[HISS] monoclinic Zr3Hf2ScN6 (C2/m), (010) surface plane, 4.8 Å film (remark: doubtful: it includes the strain energy of another functional's geometry): surface formation energy = 3.43 J m⁻²
[r²SCAN] hexagonal BiCuBa (P63/mmc), point defect Va_Ba⁰, 24-atom cell: mean outward displacement of first-shell atoms from the defect site = -0.020 Å, largest atomic shift in the host crystal = 0.052 Å
[r²SCAN] KTiF2Cl2 (P4/mmm), Ba substituting for K, 1 in 4: lattice parameter a = 3.937 Å, c lattice constant = 8.314 Å, avg. dopant–NN distance (8 neighbors) = 3.185 Å, per-atom volume change ΔV/V0 = 1.999 %
[PBEsol] RuAl2 (Fddd), In substituting for Ru, 1 in 8: ΔE_sub = 4.79 eV
[DD-RSH-CAM] orthorhombic InNaK2Sb2 (Cmce), point defect Va_In⁰, 24-atom cell (remark: doubtful: the moment doesn't fit the electron count, so bands are partly filled on this k-mesh): calculated widest gap in the density of states around EF = 0.471 eV, calculated E_LUMO − E_HOMO = 0.000 eV, total magnetic moment per cell = 2 Bohr magnetons, maximum site-projected spin moment = 0.368 Bohr magnetons
[r²SCAN] orthorhombic Sc4S3 (Cmmm): density of states within about 0.4 eV of the Fermi energy = 0.534 states/eV per atom
[LDA+SOC] YLu3Cu4C4 (I-42m) (remark: doubtful: it includes the strain energy of another functional's geometry): heat of formation = -0.19 eV atom⁻¹
[mBEEF] monoclinic SnInAu6Sc8 (C2/m): density of states within about 0.4 eV of the Fermi energy = 0.653 states/eV per atom